DFT results

transition-state theory on r2SCAN+rVV10 gives (1-ethyl-1,4-cyclohexadiene)(ethylbenzene)ruthenium adsorbed on a full inhibitor layer of bis(dimethylamino)dimethylsilane (bound by SiMe2(NMe2)2 + H* → SiC4H12N* + C2H7N; 0.7 per nm²) on methylated amorphous SiO2 (a model of SiOCH), with 2.8 Si-CH3 and 1.4 OH per nm² (1.45 nm² cell, gas at 10 Pa) (remark: not checked against measurements; one patch of a glass that a learned potential made; the slab may have a lower form; with estimated vibrations) a common logarithm of the fraction of sites occupied by the intact molecule at equilibrium at 250 °C, disregarding reactions of -9.1.